We ran r2SCAN+rVV10 on LiAgTe (Pnma) and found that its net magnetization is 0.0 Bohr magnetons per atom.
We ran r²SCAN on Li4TiGeO6 (#8) and found that its net magnetization is 0.0 Bohr magnetons per atom.
We ran r²SCAN on Cs4Pb3F10 (#7) and found that its net magnetization is 0.0 Bohr magnetons per atom.
We ran GGA-PBEsol on AuPbSb (#194) and found that its net magnetization is 0.0 Bohr magnetons per atom.
When K3InBr2Cl2 (#65) is calculated with r2SCAN+rVV10, the net magnetization is 0.0 Bohr magnetons per atom.
When Y4SnGe3O14 (#166) is calculated with r²SCAN, the net magnetization is 0.0 Bohr magnetons per atom.
We ran HSE on Pb2ThO4 (#123) and found that its net magnetization is 0.0 Bohr magnetons per atom.
We ran r²SCAN on LiBaIn2P3 (#194) and found that its net magnetization is 0.0 Bohr magnetons per atom.
We ran r2SCAN+rVV10 on chalcopyrite ZnSnSb2 and found that its net magnetization is 0.0 Bohr magnetons per atom.
When TlBrF4 (#14) is calculated with r2SCAN+rVV10, the net magnetization is 0.0 Bohr magnetons per atom.
When TiNb2CN2 (#164) is calculated with r²SCAN, the net magnetization is 0.0 Bohr magnetons per atom.
When Ca3TlN (Pm-3m) is calculated with r²SCAN, the net magnetization is 0.0 Bohr magnetons per atom.
When KSrCeNbO6 (F-43m) is calculated with r2SCAN+rVV10, the net magnetization is 0.0 Bohr magnetons per atom.
When ThHf (#62) is calculated with r²SCAN, the net magnetization is 0.0 Bohr magnetons per atom.
We ran r2SCAN+rVV10 on Sr2Ag2Te (#166) and found that its net magnetization is 0.0 Bohr magnetons per atom.
When KGeBrF2 (P21/m) is calculated with r²SCAN, the net magnetization is 0.0 Bohr magnetons per atom.
When ZnGeO3 (#160) is calculated with r²SCAN, the net magnetization is 0.0 Bohr magnetons per atom.
We ran r²SCAN on La2Mg3Al (#194) (remark: the magnetic order is undecided) and found that its net magnetization is 0.0 Bohr magnetons per atom.
When CsCd5Tl4 (#183) is calculated with r²SCAN, the net magnetization is 0.0 Bohr magnetons per atom.
When Ti2WGe2 (#26) is calculated with r²SCAN, the net magnetization is 0.0 Bohr magnetons per atom.
We ran r2SCAN+rVV10 on CoTeSeCl2 (#8) and found that its net magnetization is 0.1 Bohr magnetons per atom.
We ran r²SCAN on HoH (#131) (remark: 4f moments left out) and found that its net magnetization is 0.0 Bohr magnetons per atom.
We ran r2SCAN+rVV10 on ScInOBr2 (#59) and found that its net magnetization is 0.0 Bohr magnetons per atom.
We ran GGA-PBE on antiperovskite Fe4N and found that its net magnetization is 2.0 Bohr magnetons per atom. As measured, Fe4N (Pm-3m) has a saturation moment per atom of 1.78 μB (0 K, absolute saturation).